formula, space group, system, method, result
Nb2Rh, Fmmm, -, DFT-PBEsol, bulk modulus 215 GPa
Eu1 In2, Imma, on the lattice of EuCd2, DFT-PBEsol, longitudinal speed of sound in a polycrystal 3.549 km/s; transverse speed of sound in a polycrystal 2.075 km/s; elastic Debye temperature 234.4 K